First-principles data

crystal, space group, case, method, average volume per atom [Å³/atom]
Ga2AlBP3Sb, "P3m1, #156", "biaxial ε∥ = +0.75%, (0001) plane", PBEsol, 20.0
LaY2ScP4, Imma, -1.5% biaxial strain in the (001) plane, SOGGA11, 22.9
SrSc2FeO6, R-3, -, PBEsol, 12.3
TiMo3S2Se6, "P3m1, #156", -, r2SCAN+rVV10, 20.4